- CaPdBi2 in P4/nmm: r2SCAN+rVV10 theoretical density 9.10 g/cc, ΔE vs. competing phases 23 meV atom⁻¹, E_coh 3.54 eV/atom, DOS at E_F 0.43 per eV per atom
- Pr₂PdAs₂ in P6₃/mmc, #194: r²SCAN theoretical density 7.30 g/cc, ΔE vs. competing phases -1 meV atom⁻¹, DOS at E_F 0.24 per eV per atom
- Ta₄SeS in P4mm, #99: r2SCAN+rVV10 theoretical density 12.91 g/cc, ΔE vs. competing phases 31 meV atom⁻¹, E_coh 7.07 eV/atom, DOS at E_F 0.59 per eV per atom
- AlRuO₄ in P2₁/c, #14: r²SCAN theoretical density 5.43 g/cc, ΔE vs. competing phases 7 meV atom⁻¹, E_coh 5.53 eV/atom
- Ti₃ZnN in Cmcm, #63: r²SCAN theoretical density 5.48 g/cc, ΔE vs. competing phases -25 meV atom⁻¹, E_coh 5.07 eV/atom, DOS at E_F 0.66 per eV per atom
- Ruddlesden-Popper Sr₃Mo₂O₇: r²SCAN theoretical density 5.79 g/cc, ΔE vs. competing phases 0 meV atom⁻¹, E_coh 5.75 eV/atom, DOS at E_F 0.35 per eV per atom
- Y₂Nb₂C₃ in C2/m, #12: r²SCAN theoretical density 6.04 g/cc, ΔE vs. competing phases 5 meV atom⁻¹, E_coh 6.85 eV/atom, DOS at E_F 0.42 per eV per atom
- Ba₃Ru₂O₇ in I4/mmm, #139: r²SCAN theoretical density 6.98 g/cc, ΔE vs. competing phases 10 meV atom⁻¹, E_coh 5.39 eV/atom, DOS at E_F 0.17 per eV per atom
- Cs₃Tl₇Bi₄ in Immm, #71: r2SCAN+rVV10 theoretical density 8.62 g/cc, ΔE vs. competing phases 25 meV atom⁻¹, E_coh 2.32 eV/atom, DOS at E_F 0.46 per eV per atom
- VZn₂ in I4/mmm, #139: r2SCAN+rVV10 theoretical density 7.38 g/cc, ΔE vs. competing phases -22 meV atom⁻¹, E_coh 2.89 eV/atom, DOS at E_F 0.31 per eV per atom
- GeSbTe₃ in R3m, #160: r2SCAN+rVV10 theoretical density 6.37 g/cc, ΔE vs. competing phases 44 meV atom⁻¹, E_coh 2.94 eV/atom, DOS at E_F 0.52 per eV per atom
- NiIr2 in Pnma: r²SCAN theoretical density 18.63 g/cc, ΔE vs. competing phases 71 meV atom⁻¹, E_coh 6.24 eV/atom, DOS at E_F 1.13 per eV per atom
- Na₄FeO₃ in Cc, #9: r2SCAN+U theoretical density 2.76 g/cc, ΔE vs. competing phases 0 meV atom⁻¹; vs experiment: density = 2.75 g/cm³ (single crystal)
- NaCdPO₄ in Pnma, #62: r²SCAN theoretical density 4.29 g/cc, ΔE vs. competing phases -33 meV atom⁻¹, E_coh 4.63 eV/atom
- Tm6CoBi2 in P-62m: r²SCAN theoretical density 10.42 g/cc, ΔE vs. competing phases 12 meV atom⁻¹, DOS at E_F 0.47 per eV per atom
- Dy₂CF₂ in P3̄m1, #164: r2SCAN+rVV10 theoretical density 8.59 g/cc, ΔE vs. competing phases -100 meV atom⁻¹